Simulation summary

Within RPBE, a molybdenum adatom on tantalum (100) (remark: the same calculation in r2SCAN+rVV10 missed its lab check on metal adatoms) is found to have an adsorption energy from the free atom (negative if bound) of -5.508 eV.
Within r2SCAN+rVV10, a single Ru adatom on Co(0001) with Au in a quarter of its top layer (remark: this method missed its lab check on metal adatoms; the added element's arrangement is assumed) is found to have an adsorption energy from the free atom (negative if bound) of -5.220 eV.